Simulation summary

Compound & System & Theory & Remark & Result \\
\hline
T-phase (P42/nmc) Hf$_{0.5}$Zr$_{0.5}$O$_{2}$ (101) film with 8 layers of metal ions and vacuum on both sides & indexed on a 3.6 × 3.6 × 5.2 Å cell, Hf and Zr in alternate planes, in-plane lattice relaxed, with areas as cut, bare & r2SCAN+rVV10 & not checked against measurements; the k-mesh can miss a band edge & electron affinity from the bulk band edge for the surface with the higher vacuum level 3.02 eV; bulk-based EA of the surface with the lower E$_{vac}$ 2.76 eV \\
substrate-free ZrO$_{2}$ film with a thickness of 10 cation layers, cut parallel to the (110) plane of the polar Pca21 crystal & polar c axis, bare surfaces & r2SCAN+rVV10 & not checked against measurements; the k-mesh can miss a band edge & bulk-referenced electron affinity (average of the two surfaces) 1.73 eV \\
a free-standing (010) film of 5 cation layers cut from monoclinic (P21/c) HfO2 & bare & r2SCAN+rVV10 & not checked against measurements; it may have no barrier to the lower form; only metastable; the k-mesh can miss a band edge & electron affinity from the bulk band edge for the surface with the higher vacuum level 3.71 eV; bulk-based EA of the surface with the lower E$_{vac}$ 3.64 eV \\
4-cation-layer brookite TiO$_{2}$(001) slab in vacuum & pristine surface, indexed using lattice parameters 9.2, 5.4 and 5.1 Å & r2SCAN+rVV10 & not checked against measurements; the k-mesh can miss a band edge & bulk-referenced electron affinity (average of the two surfaces) 4.71 eV \\